Task: estimate the DFT-PBEsol result for TaOS (space group Pmn21) (at 6 GPa).
Answer: cell volume per atom 14.5 A^3/atom